Calculated properties

Within HISS, LaTi7Ni4 [Cm] (close pair) (remark: doubtful: it includes the strain energy of another functional's geometry) is found to have an energy of the pair relative to the two isolated defects of -2.235 eV.

Hg3Zn5FeSe9 [P3] (far pair) was studied in r²SCAN+rVV10 (remark: doubtful), where its energy of the pair relative to the two isolated defects equals 0.103 eV.

SbSe11Cl6 [Cm] (far pair) was studied in MACE-MPA-0+D3(BJ) (machine-learned potential) (remark: doubtful: the cells may differ in a second way, such as a distortion that only some of them made, so their differences needn't come from the stated change), where its energy of the pair relative to the two isolated defects equals -0.521 eV.

Within r2SCAN, Be8PO7 [Cm] (far pair) (remark: doubtful: the cell, or its vacuum, may be too small for this result) is found to have an energy of the pair relative to the two isolated defects of -1.550 eV.